Simulation summary

Compound & Space group & Functional & Largest vibrational wavenumber at the Brillouin-zone centre (r2SCAN, LO shift omitted) [1/cm] & Highest phonon frequency calculated with r2SCAN [1/cm] \\
\hline
ErCo2In & Pmma & r2SCAN, harmonic & 274 & 282 \\